{"compound": "diamond cubic Si", "system": "interstitial Cr atom complexed with substitutional C (Crᵢ–C_Si), charge 0, spin 2, about Cs symmetry, nucleus: Si with 1 C at 1.94 Å, 3 Si at 2.33 to 2.48 Å and 1 Cr at 2.56 Å, 2.56 Å from the atom with the most spin, mean of 2 alike", "method": "r²SCAN on HSE06 geometries", "remark": "the isotropic part lacks core polarization", "isotropic ²⁹Si hyperfine coupling a [MHz]": 5.52, "axial ²⁹Si hyperfine coupling b (A∥ = a + 2b) [MHz]": -0.88}
{"compound": "4H-SiC", "system": "Si vacancy complexed with a substitutional F impurity at the C site (V_Si–F_C), 4H polytype, charge +1, spin 1, on the hexagonal site of Si and the quasi-cubic site of C, about Cs symmetry, nucleus: Si with 4 C at 1.83 to 1.91 Å, 1.83 Å from the atom with the most spin, mean of 2 alike, the lower in isotropic coupling's size of 2 such", "method": "r²SCAN on HSE06 geometries", "remark": "the isotropic part lacks core polarization", "isotropic ²⁹Si hyperfine coupling a [MHz]": 11.8, "axial ²⁹Si hyperfine coupling b (A∥ = a + 2b) [MHz]": -0.27}
{"compound": "beta-Si₃N₄", "system": "interstitial O atom complexed with a substitutional Ge impurity at the Si site (Oᵢ–Ge_Si), charge -1, spin 1/2, about C1 symmetry, nucleus: Si with 4 N at 1.71 to 1.74 Å, 2.84 Å from the atom with the most spin", "method": "HSE", "remark": "this charge is never the stable one; the isotropic part lacks core polarization", "isotropic ²⁹Si hyperfine coupling a [MHz]": 2.50, "axial ²⁹Si hyperfine coupling b (A∥ = a + 2b) [MHz]": -0.86}
{"compound": "α-quartz SiO₂", "space_group": "P3₂21", "system": "substitutional As impurity at the Si site complexed with a substitutional Al impurity at the Si site (As_Si–Al_Si), charge +1, spin 1/2, about C1 symmetry, nucleus: Si with 4 O at 1.59 to 1.68 Å, 1.68 Å from the atom with the most spin", "method": "PBEsol on HSE06 geometries", "remark": "HSE06, which gave the structure, may spread the hole too far; the isotropic part lacks core polarization", "isotropic ²⁹Si hyperfine coupling a [MHz]": 18.5, "axial ²⁹Si hyperfine coupling b (A∥ = a + 2b) [MHz]": -0.45}